Simulation summary

1. adsorbate-free Co(0001), removal of one surface atom as Co(g), 0.63 nm² surface cell: rev-vdW-DF2//r²SCAN+rVV10 (remark: not checked against measurements; an upper bound) lowest removal energy found among the sites, with any ligands supplied by the surface 6.49 eV
2. amorphous In-Ga mixed oxide with a molar In-to-Ga ratio of 1:2, O atom (neighbours Ga at 1.83 Å (which has 4 O), Ga at 1.89 Å (4 O), In at 2.16 Å (4 O)), non-defective cell, melt-quench realization 4: HSE06 ΔSCF on r²SCAN geometries (remark: not checked against measurements; a learned potential made the glass) O 1s core-level binding energy shift relative to the O average in the defect-free film 0.78 eV
3. gaseous GaMe2(OH), name: hydroxodimethylgallium: binary-encounter-Bethe (BEB) theory on Hartree-Fock orbitals with an ωB97M-V threshold (remark: this method missed its lab check) maximum total EI cross section 10.4 Å²
4. the gas-phase dissociative ionization e⁻ + Hf(NHMe)(NMe2)3 → Hf(NMe2)3⁺ + NHMe + 2 e⁻: ωB97M-V//ωB97X-D3(BJ) (remark: not checked against measurements) thermochemical threshold at 0 K 9.59 eV
5. gas-phase reaction CoCp2 + C6H5OH → Co(OC6H5)Cp + CpH, second reactant: a molecular model of a phenolic hydroxyl; surface modeled: an oxidised carbon mask, or a resist: ωB97M-V//ωB97X-D3(BJ) Eckart tunneling correction at the highest TS on the quartet (S = 3/2) path, 100 °C 1, Eckart tunneling correction at the highest TS on the quartet (S = 3/2) path, 200 °C 1, Eckart tunneling correction at the highest TS on the quartet (S = 3/2) path, 300 °C 1, Eckart tunneling correction at the highest TS on the quartet (S = 3/2) path, 400 °C 1
6. homogeneous gas-phase silylation step WO2Cl2 + SiHCl3 → WO2(SiCl3)Cl + HCl: transition-state theory with Eckart tunneling on r²SCAN-D4//ωB97X-D3(BJ) (remark: not checked against measurements) log10 of the high-pressure-limit rate constant (cm³ molecule⁻¹ s⁻¹) at 100 °C -38.4, log10 of the high-pressure-limit rate constant (cm³ molecule⁻¹ s⁻¹) at 200 °C -33.4, log10 of the high-pressure-limit rate constant (cm³ molecule⁻¹ s⁻¹) at 300 °C -30.1, log10 of the high-pressure-limit rate constant (cm³ molecule⁻¹ s⁻¹) at 400 °C -27.7
7. the product complex of the gas-phase protolysis MoO2(acac)2 + HCl → MoO2(acac)Cl + Hacac, singlet; Hacac: acetylacetone (enol), acac: acetylacetonate: ωB97X-D3(BJ) molybdenum–oxygen distance for the bond that the reaction cleaves 2.42 angstrom, Mo-O MBO (bond broken on reaction) 0.16, hydrogen–chlorine distance for the bond that the reaction cleaves 4.22 angstrom, H-Cl MBO (bond broken on reaction) 0.00, Mo-Cl bond distance (bond that forms during the reaction) 2.32 angstrom, Mayer bond order of the Mo–Cl bond formed in the reaction 0.97
8. C vacancy near the Al2O3/4H-SiC(0001) interface, C-terminated (000-1) 4H-SiC/Al2O3 interface 2, site 5.9 Å from it on the 4H-SiC side, bonded to 4 Si: HSE06 (remark: one site in one model; this method missed its lab check) thermodynamic transition level ε(+2/+1) relative to the 4H-SiC valence band maximum 1.57 eV, +2/+1 defect level measured down from the conduction-band bottom of 4H-SiC 1.56 eV, (+2/+1) charge transition level above the VBM of amorphous Al2O3 4.14 eV, E_CBM(a-Al2O3) − ε(+2/+1) 1.29 eV, thermodynamic transition level ε(+1/0) relative to the 4H-SiC valence band maximum 1.67 eV, +1/0 defect level measured down from the conduction-band bottom of 4H-SiC 1.46 eV
9. Rh [Fm-3m, No. 225], Sc diffusion via vacancies, on the Rh sublattice, in a pair with one Rh vacancy: r2SCAN (remark: this method missed its lab check on differences between solutes) activation energy for diffusion including vacancy formation, thermal equilibrium vacancies 3.52 eV, extrinsic diffusion activation energy (fixed vacancy concentration) 1.68 eV
10. TaN [Fm-3m], cleavage on the (110) plane, cut between atomic planes 1.55 Å apart, with Ta and N outermost on both sides: r²SCAN+rVV10 on r²SCAN geometries (remark: not checked against measurements; in r2SCAN the structure is unstable, or nearly so, even before it's strained; r2SCAN probably overstates the clean faces' magnetism) ideal cleavage strength (rigid separation, estimated at the opening where the r2SCAN stress peaks) 40.3 GPa
11. transition state of the gas-phase ligand exchange Ir(hfac)(CO)2 + AlCl3 → IrCl(CO)2 + Al(hfac)Cl2, singlet path, step 2 of 2; hfac: hexafluoroacetylacetonate: ωB97X-D3(BJ) iridium–oxygen distance for the bond that the reaction cleaves 2.36 angstrom, Ir-O MBO (bond broken on reaction) 0.09, aluminum–chlorine distance for the bond that the reaction cleaves 2.37 angstrom, Al-Cl MBO (bond broken on reaction) 0.62, Ir-Cl bond distance (bond that forms during the reaction) 2.37 angstrom, Mayer bond order of the Ir–Cl bond formed in the reaction 0.53
12. β-phase ZrF4(100) with a single added ZrF4 unit, reaction Zr* + PEt3(g) → Zr(PEt3)* at the added Zr atom (originally bonded to 6 F), 1.54 nm² surface cell: ωB97M-V//r²SCAN+rVV10 (remark: not checked against measurements; a state may be metastable) reaction energy of the ligand's uptake -1.53 eV
13. (0001) face of β-Si3N4 bearing 6.0 NH2 and 6.0 NH per 100 Å², reaction N-SiH2(NHtBu)* + H → N-SiH2* + tBuNH2 (ligand's removal by a hydrogen atom; following N-H* + SiH2(NHtBu)2 → N-SiH2(NHtBu)* + tBuNH2; the grafted Si is bonded to one NH of the surface), 1.50 nm² supercell: HSE06-D3(BJ)//r²SCAN+rVV10 with a ωB97M-V cluster correction (remark: not checked against measurements; includes a rearrangement after desorption; the saddle covers only part of the step) overall kinetic barrier (largest E_later − E_earlier over all pairs of states, counting desorption) 0.57 eV
14. H interstitial close to the Si(001)/Si2N2O interface, 5.6 Å into the Si from interface 1, bonded to 2 Si at charge +1, bonded to 1 Si at charge -1: HISS (remark: one site in one model; a metastable level in HSE06; its depth differs with its charge; the same calculation in HSE06 missed its lab check) Fermi energy relative to the Si VBM at which charge states 0 and -1 are equally stable 0.97 eV
15. iridium thermal ALD on an Ir(111) substrate with [Ir(hfac)(CO)2] as precursor and O2 and H2 as first and second co-reactants, doses: 10 Pa for 2 s then 100 Pa for 10 s then 100 Pa for 10 s, with 5 s purges, hfac: hexafluoroacetylacetonate: a mean-field microkinetic model on r²SCAN+rVV10//rev-vdW-DF2 (worse than guessing on published processes) (remark: this model missed its lab check; the model has no sink for the precursor's carbon, so any that stays limits growth; no sign that the precursor is stable) T_max of the ALD window (temperature scan from 50 to 400 °C) 400 °C
16. amorphous In-Ga-Zn-O (In:Ga:Zn = 5:1:3), Ga atom (bonded to 4 O; 3.20 Å from the defect) at interstitial H (charge +1; as a hydroxyl; nearest metals Ga at 2.3 Å, In at 2.5 Å, Ga at 2.8 Å, In at 2.9 Å and Zn at 3.0 Å): LAK on r²SCAN geometries (remark: such values missed their lab check; a learned potential made the glass; includes a lasting rearrangement of the glass) ⁷¹Ga quadrupolar coupling constant C_Q 20.9 MHz